Calculated properties

At the HSE06 level, AgNiCoO4 in P2/m shows a calculated band-gap energy of 1.51 eV.